Computed values

- tetragonal Na2CaTeBr2 (space group I4/mmm): r2SCAN+rVV10 energy of formation -1.80 eV per atom